Computed values

| formula | system | functional | remark | optical charge-transition level from charge +2 to +1, relative to the 4H-SiC VBM [eV] | lattice relaxation energy following the vertical +2 → +1 transition [eV] | optical charge-transition level from charge +1 to +2, relative to the 4H-SiC VBM [eV] | lattice relaxation energy following the vertical +1 → +2 transition [eV] | configuration-coordinate difference ΔQ between the +2 and +1 charge states [amu^½ Å] |
|---|---|---|---|---|---|---|---|---|
| a Si vacancy near the interface of SiO2 on the polar faces of 4H-SiC | 5.8 Å into the 4H-SiC from interface 1, the Si face, (0001), of 4H-SiC against SiO2, at a site bonded to 4 C | HSE06 | one site in one model; the defect moves or rebonds away from this site; this method missed its lab check | 1.70 | 0.35 | 0.99 | 0.36 | 0.8 |